Within r²SCAN, Sr₂Ga₂O₅ (space group Ima2, #46) is found to have a shear modulus of 58 GPa and a Young's modulus of 151 GPa.

Cs₅LaBi₄Te₁₀ (space group Cmcm, #63) was studied in r2SCAN+rVV10, where its shear modulus equals 15 GPa and its Young's modulus equals 38 GPa.

Within r²SCAN, Mn₃Nb₈O₁₆ (space group Pmna, #53) is found to have a lead of parallel spins over the best other order of 7 meV per magnetic atom.

GaAlS₃ (space group P321, #150) was studied in r2SCAN+rVV10, where its density equals 3.12 g/cm³, its energy above competing phases equals 32 meV/atom and its cohesive energy equals 4.21 eV/atom.

coesite (silica) was studied in r2SCAN+rVV10, where its bulk modulus equals 105 GPa. As measured, it has a bulk modulus of 96 GPa (coesite, single crystal, 298 K, isothermal, diamond-anvil single-crystal XRD).

Within r2SCAN+rVV10, Ac2TeS2 (space group P63/mmc) is found to have a formation energy of -2.4 eV per atom.

A neutral V_O center in NaLa₂FeO₆ (space group P2₁/c, #14) (under oxygen-rich conditions) was studied in r2SCAN+rVV10, where its formation energy equals 2.5 eV.

Within r2SCAN, with faces that a learned potential relaxed and DFT didn't, SrIr₃O₆ (space group C2/m, #12) is found to have a formation energy of a 5 nm particle, from slabs that a learned potential relaxed and DFT didn't of -1.061 eV per atom.

Within r²SCAN, MgZn₃Te₄ (space group I4̄2m, #121) is found to have an electronic permittivity by r2SCAN of 7.00.

Within r²SCAN, Co8Ge13Te11 (space group P1) is found to have a volume of 21 Å³ per atom.

FeHf(BO₃)₂ (space group P1̄, #2) was studied in r2SCAN+U, where its volume equals 10 Å³ per atom.

Within r²SCAN, a Ba₄Nb₂O₉(010) slab (space group P2/c, #13) is found to have a surface energy of 0.6 J/m².

HgSnF6 (space group R-3) was studied in evGW0 from r2SCAN, where its least direct gap by evGW0 equals 6.64 eV.

Sr3MgCdSb2Te2 (space group P3m1) was studied in r2SCAN+rVV10, where its net magnetic moment equals 0.0 μB per atom.

The (001) surface plane of HgAlSiO₄(OH) (space group Pnma, #62) was studied in r²SCAN, where its surface energy equals 0.9 J/m².

Within r²SCAN, a MnRuTe(110) slab (space group F4̄3m, #216) is found to have a surface energy of 1.1 J/m².

Within r2SCAN+U+rVV10, BaNiO₂ (space group Cmcm, #63) is found to have a formation energy of -2.0 eV per atom.

Within HSE06, Be₃WN₄ (space group Pmn2₁, #31) is found to have a computed band gap of 4.1 eV.

CdInAsTe (space group Pmn21) was studied in r2SCAN+rVV10, where its density equals 5.73 g/cm³, its energy above competing phases equals 23 meV/atom and its cohesive energy equals 2.80 eV/atom.

Hf₂TiO₆ (space group P2₁2₁2₁, #19) was studied in HSE06, where its volume equals 11 Å³ per atom.

K2CuV2O6(O2) (space group Pc) was studied in r2SCAN+U, where its volume equals 16 Å³ per atom.

Y₁₂Hf₁₅N₂₈ (space group R3̄m, #166) was studied in PBEsol, where its mean surface energy of the equilibrium shape equals 1.03 J/m², its share of the equilibrium shape on its main form of face equals 71 %, its flatness of the equilibrium shape equals 4.47, its elongation of the equilibrium shape equals 1, its sphericity of the equilibrium shape equals 0.62 and its formation energy of a 5 nm particle equals -1.735 eV per atom.

Within HSE06, Tl31Bi(P2O7)8 (space group Cm) is found to have a computed band gap of 1.6 eV.

Pd₁₃Be₁₁Ga₂ (space group P4/mmm, #123) was studied in r²SCAN, where its density equals 8.90 g/cm³, its energy above competing phases equals 22 meV/atom, its cohesive energy equals 4.44 eV/atom and its states at Fermi level equals 0.40 per eV per atom.